Calculated properties

formula; space group; functional; crystal density [g/cm³]; formation energy with respect to competing phases [meV per atom]; cohesive energy E_c [eV atom⁻¹]
Ca3UO6; R-3; r2SCAN+rVV10; 5.00; -25; 6.43